DFT results

Mg2HgZnTe4 [Pmm2], +1.6% biaxial strain in the (100) plane, other dimensions held by hybrid DFT (HSE06) => calculated minimum direct band gap 1.644 eV
ZrAuAsO5 [C2/c, monoclinic] by hybrid DFT (HSE06) => calculated VBM–CBM gap 3.4 eV
AlB2N3 [Cmc21], at 12 GPa by GW (G₀W₀@r2SCAN) => calculated VBM–CBM gap 6.2 eV
Ca3SiO [Imma, orthorhombic] by DFT (PBEsol) => ΔE_f -1.5 eV per atom
CdLi2GeSe2Te2 [Fmm2, orthorhombic], (010) biaxial strain, ε_∥ = +2%, ε_⊥ = 0 by DFT (LDA) => strain energy 4.704 meV per atom, average in-plane stress (tensile positive) 1.474 GPa
WMoGeSi3 [Cm] by DFT (PBEsol) => lowest zone-center optical phonon frequency (negative if imaginary) 151.8 cm⁻¹, EPC constant λ 0.096, electron mean free path at room temperature 35.62 nm
PdPtMn2 [P4/mmm, tetragonal] by DFT (PBEsol) (remark: not the ground state; without LO-TO splitting) => highest phonon wavenumber at q = 0 (without LO–TO splitting) 248 cm⁻¹
RhIrMo2 [P4/mmm, tetragonal], +1.6% equibiaxial strain in (001) by DFT (r2SCAN) (remark: without LO-TO splitting) => highest phonon wavenumber at q = 0 (without LO–TO splitting) 188 cm⁻¹